Calculations on SrCaHgPb (space group F-43m) with r²SCAN yield a formation energy per atom of -0.71 eV atom⁻¹.
With r²SCAN, we obtain for MgGa2SnO6 (space group R3) an electron effective mass for density of states calculations of 0.27 m_0, a conduction-band effective DOS at room temperature of 3.6e+18 per cm³, an energy distance from the lowest conduction band to the next of 3.49 eV, a hole effective mass of 2.7 m_0, an effective hole mass for density of states calculations of 8.0 m_0 and an effective density of states for holes at room temperature of 5.7e+20 per cm³.
Calculations on BaCu2Al (space group P63/mmc) with r²SCAN yield a formation energy per atom of -0.22 eV atom⁻¹.
With r²SCAN, we obtain for Ti3Co4Sn (space group P4/mmm) a formation energy per atom of -0.38 eV atom⁻¹.
Calculations on LaNiRu2Ga4 (space group R-3m) with r²SCAN yield a Vzz at the La nucleus of 1.36 ×10²¹ V/m², an EFG asymmetry parameter η at the La site of 0.00, an absolute value of eQV_zz/h at the lanthanum nucleus of 6.76 MHz, a highest-frequency La NQR line of 1.45 MHz, a Vzz at the Ni nucleus of -0.74 ×10²¹ V/m² and an EFG asymmetry parameter η at the Ni site of 0.00.
Calculations on hetaerolite (ZnMn2O4) with r2SCAN+U yield an absolute value of eQV_zz/h at the manganese nucleus of 13.7 MHz, a highest-frequency Mn NQR line of 4.01 MHz, a Vzz at the O nucleus of -3.62 ×10²¹ V/m², an EFG asymmetry parameter η at the O site of 0.57, an absolute value of eQV_zz/h at the oxygen nucleus of 2.24 MHz and a highest-frequency O NQR line of 0.637 MHz.
Calculations on Fr2TlFeO4 (space group I-4) with r²SCAN yield a TN of 81 K, a magnetic transition temperature (MFA) of 121 K, a Curie-Weiss temperature θCW of -229 K, a magnon band width of 19 meV, a maximum magnon velocity of 12 km s⁻¹ and a velocity of the slowest spin waves of 5.4 km s⁻¹.
With r²SCAN, we obtain for LaCoGe3 (space group Cmmm) a per-atom electron population of the occupied La(5d) states of 2.3, an occupied La 5d band centre relative to EF of -2.71 eV, a per-atom electron population of the occupied La(4f) states of 0.2, an occupied La 4f band centre relative to EF of -1.77 eV, a per-atom electron population of the occupied Co(3d) states of 8.0 and an occupied Co 3d band centre relative to EF of -1.67 eV.
With r²SCAN, we obtain for BaLa2GeN4 (space group Cmcm) a dE_g/dP of -15.9 meV/GPa, a theoretical change in band gap per unit volumetric strain of 1.71 eV, a theoretical slope of the minimum direct gap vs. ln(V/V0) of 0.65 eV and a bulk modulus (K) of 108 GPa.
Calculations on TlRhF6 (space group C2/m) with r2SCAN+rVV10 yield a V/N of 13.3 Å^3/atom.
Calculations on ordered Sn0.5Ge0.5Se (space group R3m) with r2SCAN+rVV10 shifted to the HSE06 gap yield a theoretical E_onset − Eg of 1.16 eV, a direct optical absorption onset E_onset at 10 μm⁻¹ of 1.53 eV, a direct optical absorption coefficient α at λ = 589 nm of 21 per μm and an ideal solar cell efficiency η (thickness L = 0.5 μm, direct absorption) of 1.0 %.
Calculations on Y2RhSb (space group P21/m) with r²SCAN yield a V/N of 24.6 Å^3/atom.
With r²SCAN, we obtain for LaRhCuAl2 (space group P4/nmm) a formation energy per atom of -0.69 eV atom⁻¹.
Calculations on Zr2GaP (space group P21/m) with r²SCAN yield an imaginary dielectric function ε2 (interband only) at 3 eV of 14 and an imaginary dielectric function ε2 (interband only) at 5 eV of 11.
Calculations on tetragonal tungsten bronze Ba3ZrTa4O15 with r²SCAN yield an absolute value of eQV_zz/h at the tantalum nucleus of 1107 MHz and a highest-frequency Ta NQR line of 229 MHz.
Calculations on C12H9Cl4NO2 (space group P-1) with r2SCAN+rVV10 yield a Vzz at the N nucleus of -6.69 ×10²¹ V/m², an EFG asymmetry parameter η at the N site of 0.10, an absolute value of eQV_zz/h at the nitrogen nucleus of 3.31 MHz and a highest-frequency N NQR line of 2.56 MHz.